Calculations on the (100) surface plane of orthorhombic Ba2Sb2O7 in Imma with r²SCAN+rVV10 yield a surface energy of 1.76 J/m2.

With DFT (PBEsol), we obtain for the (212) surface plane of tetragonal HfZn2Al in P4/mmm a surface energy of 2.06 J/m2.

Calculations on the (103) surface plane of tetragonal Co2Al in P4/mmm with r2SCAN meta-GGA yield a surface energy of 2.26 J/m2.

With r2SCAN meta-GGA, we obtain for the (111) surface of ThHfNb2C4 in P2/m a surface energy of 1.09 J/m2.

Calculations on the (001) surface of ThOs2SiC in Cmcm with r²SCAN+rVV10 yield a surface energy of 2.54 J/m2.

With r²SCAN+rVV10, we obtain for the (010) surface plane of monoclinic Ba7B4Se13 in C2/c a surface energy of 0.32 J/m2.

Calculations on the (010) surface plane of orthorhombic La2Rh3Sn5 in Ibam with r²SCAN+rVV10 yield a surface energy of 1.19 J/m2.

With r²SCAN+U, we obtain for the (103) surface plane of tetragonal cupric chromite in I41/amd (remark: may be polar) a surface energy of 1.54 J/m2.